Calculated properties

Formula & Symmetry & Case & Method & Remark & Initial-state O 1s core-level binding-energy shift relative to the perfect crystal (single atom 2.2 Å from the defect center, lower value of the 2 inequivalent sites at that distance) [eV] & O 1s BE shift vs. defect-free bulk in the initial-state approximation (single atom 2.2 Å from the defect centre, higher-valued of 2 environments at this distance) [eV] & Initial-state E$_{B}$(defective) − E$_{B}$(pristine) for O 1s, averaged over 2 atoms 2.3 Å from the defect center [eV] & Initial-state O 1s core-level binding energy shift relative to the pristine crystal, averaged over 2 atoms at 2.4 Å from the defect center (lower value of 2 inequivalent site types at that distance) [eV] & O 1s BE shift vs. defect-free bulk in the initial-state approximation (single atom 2.4 Å from the defect centre, higher-valued of 2 environments at this distance) [eV] & O 1s XPS binding energy shift from the pristine host (initial-state approximation, one atom 3.6 Å away from the defect center) [eV] \\
\hline
monoclinic ZrO$_{2}$ & P2$_{1}$/c & calcium-for-zirconium substitution (CaZr), net charge -2 e & r2SCAN & such values missed their lab check & -0.91 & -0.81 & -0.72 & -0.74 & -0.57 & -0.35 \\